First-principles data

When the etch step (*O)3Si(CH3) + HF(g) + NH3(g) → (*O)3SiF + CH4(g) + NH3(g) (HF replacing CH3, with NH3 as the proton's relay) on amorphous SiO2 with 4.1 Si-CH3 per nm² (at the Si that starts bonded to O at 1.62, O at 1.64, O at 1.67 and C at 1.85 Å, whose 1.85 Å bond breaks, 1.45 nm² cell) is calculated with transition-state theory on HSE06-D3(BJ)//r²SCAN+rVV10 (remark: r2SCAN+rVV10 missed its lab check on barriers; a lower path may exist; may include the release of crowding strain; one patch of a glass that a learned potential made; one site of one small amorphous model), the log₁₀[k(25 °C)/s⁻¹] for reaction from the adsorbed complex is -26.4, the log₁₀[k(250 °C)/s⁻¹] for reaction from the adsorbed complex is -10.3 and the log₁₀[k(600 °C)/s⁻¹] for reaction from the adsorbed complex is -1.7.